Calculated properties

crystal & system & functional & remark & result \\
\hline
bare monoclinic-phase HfO$_2$ (001) substrate & surface Hf atom (bonded to 6 O, and to Co of the adsorbate; 1.1 Å below the adsorbate-free surface's top heavy atom) beside intact adsorbed CoCp(CO)2, coverage 0.95 per nm² & HSE06 ΔSCF on r2SCAN+rVV10 geometries & its lab check passed, but had no case like this; the surface is metastable, as it has a lower form; its calibration, in a metal, may not carry over; a bond of the surface opens; less sure, as electrons probably drifted into a level that the hole pulls down; less sure for a transition metal in a compound & Hf 4f7/2 core ionization energy (relative to the vacuum level of the surface with no adsorbate, calibrated using one experimental peak) 21.78 eV \\
α-cristobalite SiO$_2$(101) slab with 4.9 single Si–OH groups per square nanometer of surface & reaction O-SiH2I* + O → O-SiHI* + OH (hydrogen abstraction by a radical; following O-H* + SiH2I2 → O-SiH2I* + HI; the grafted Si is bonded to one O of the surface), 1.63 nm² cell & r2SCAN+rVV10 & not checked against measurements & energy of the separated products relative to the separated reactants -0.74 eV \\